Calculated properties

formula	symmetry	case	theory	result
HfZrTa3NbC6	Cm	+1.5% uniaxial strain along [001]	r²SCAN	distance from Nb to its farthest first-shell neighbor 2.308 Å; average strain perpendicular to the loading direction -0.318 %
Ti2Nb3Mo3	Pmm2	-	r²SCAN	distance from Nb to its farthest first-shell neighbor 3.350 Å